DFT results

CaGeO$_3$ perovskite [Pnma], ε_[001] = -0.5%, uniaxial by r²SCAN (remark: without LO-TO splitting) → top zone-centre optical mode 796 1/cm
CSi5 [C2/m] by r²SCAN (remark: without LO-TO splitting) → top zone-centre optical mode 748 1/cm